Simulation summary

formula & space group & case & method & remark & result & experimental value \\
\hline
Ag-Al compound AgAl & P3m1, no. 156 & - & HSEsol & - & density of states N(E) averaged over approximately E_F ± 0.4 eV 0.254 states/eV per atom & - \\
Bi4AlGa3O12 & P2 & - & r2SCAN & - & directionally averaged hole effective mass (harmonic mean) 1.346 m₀; mixing enthalpy with respect to Pcca BiGaO3 and Pcca BiAlO3 1.842 meV per atom & - \\
ordered PbSn2S1.5Se1.5 (110) & P2/m, no. 10 & 3.6 Å thin film & r2SCAN & - & E_surf 0.38 J m-2 & - \\
WMo2S5Te & Cm & - & HSE06+D3(BJ) & - & calculated bandgap energy 1.37 eV & - \\
lanthanum nickel antimonide LaNiSb & P63/mmc, no. 194 & Si at the Sb position, 1 in every 8 substituted & PBEsol & - & density of states N(E) averaged over approximately E_F ± 0.4 eV 0.618 states/eV per atom & - \\
Ga3PSb2 & Pmm2, no. 25 & - & r²SCAN0 & - & calculated largest spacing between adjacent energy levels near the Fermi level 1.542 eV; calculated HOMO-LUMO gap 1.542 eV & - \\
Hf-Au compound Hf2Au3 & I4/mmm, no. 139 & (110) facet, 9.8 Å thin film & PBEsol & - & density of states N(E) averaged over approximately E_F ± 0.2 eV 0.621 states/eV per atom & - \\
scheelite dysprosium vanadate (001) & - & 8.3 Å thin film & PBEsol & - & WF 5.77 eV & - \\
BaLaNO & Pca21 & - & MS1 & doubtful: it includes the strain energy of another functional's geometry & formation energy -2.03 eV atom⁻¹ & - \\
AgIIn2Te3 (010) & Cm, no. 8 & 6.7 Å thin film & HSE06 & - & conduction band minimum below the vacuum level 4.19 eV & - \\
AlInGa2O6 & P31 & - & TASK & - & CBM effective mass 0.43 m₀ & - \\
Gd2S3-type Sc2O3 & Pnma & - & r2SCAN & - & unit-cell edge length a 5.613 Å; lattice parameter b 3.049 Å; c-axis lattice parameter 12.07 Å; crystallographic density D_x 4.436 g cm⁻³; avg. NN distance r_NN 2.093 Å; mean Sc–neighbor distance (7 nearest neighbors) 2.202 Å & Sc2O3 (cubic, Ia-3): density = 3.864 g/cm³ (298 K) \\